We ran r²SCAN on PtScSb (F4̄3m) (on the lattice of YPtSb) (remark: doubtful: the gap is so narrow that the bands may be inverted) and found that its hole effective mass m_h* harmonically averaged over directions is 0.086 m0.
When SrAg2Se2 (P-3m1) is calculated with PBEsol, the hole effective mass m_h* harmonically averaged over directions is 0.163 m0, the VRH shear modulus G is 17.09 GPa, the Young's modulus E in the Hill approximation is 46.61 GPa, the C11 is 92.10 GPa and the C12 is 42.96 GPa.
We ran OFR2 on Mg₂NaCsAs₂ (P4mm) and found that its hole effective mass m_h* harmonically averaged over directions is 0.621 m0.
We ran vdW-DF-C09 on Sn3S5Te (P31m) (remark: doubtful: it relaxed to a cell whose proportions differ from the given one's by over 8%) and found that its hole effective mass m_h* harmonically averaged over directions is 0.548 m0.